Crystal & Space group & System & Method & Remark & Result \\
\hline
V2TaHfO6 & No. 146 & - & BEEF-vdW & not the ground state; doubtful: it includes the strain energy of another functional's geometry & formation energy from the elements -2.51 eV atom⁻¹ \\
Sn3Mg4 & No. 71 & - & DFT-r2SCAN & doubtful: the k-mesh, or the interpolation on it, may be too coarse & lattice parameter a 3.271 Å; cell length b 4.333 Å; unit-cell parameter c 22.99 Å; min. Mg–1NN distance 3.079 Å; maximum first-shell bond length around magnesium 3.340 Å \\
Au3AgPd4Ta4 & No. 5 & constrained to the V4Pd4AgAu3 lattice & DFT-r2SCAN & - & density of electronic states g(E) within roughly 0.4 eV on either side of the Fermi level 0.399 states/eV per atom \\
A15 Mo3Si & - & -3% [001] uniaxial strain & optB88-vdW & doubtful & density of electronic states g(E) within roughly 0.2 eV on either side of the Fermi level 0.503 states/eV per atom \\